rev-vdW-DF2 gives CH3CHCH2 adsorbed on Ir(211) already carrying 3.7 O adatoms per square nanometre (periodic surface cell of 1.09 square nanometres) a minimum bond length from adsorbed-species carbon to surface iridium of 2.19 Å, a longest C-H bond length in the adsorbate of 1.10 Å and a longest carbon-carbon bond length in the adsorbate of 1.50 Å.